Computed values

With r2SCAN+SOC, we obtain for L10 MnPd (space group P4/mmm) (+3% uniaxial strain along [001], other dimensions held) a computed VBM–CBM gap of 0.00 eV.